Simulation summary

formula & symmetry & measured & method & result \\
\hline
CuGaGeS₄ & I4̄ & CuGaGeS4 (tetragonal): density = 3.83 g/cm³ (directly measured density) & r2SCAN & calculated density 3.93 g cm⁻³; energy above the convex hull of competing phases 2 meV per atom; cohesive energy per atom 3.78 eV/atom \\
Na2BeSi & Cmcm & - & r2SCAN & calculated density 1.66 g cm⁻³; energy above the convex hull of competing phases 77 meV per atom; cohesive energy per atom 2.61 eV/atom; total DOS at the Fermi energy 0.03 per eV per atom \\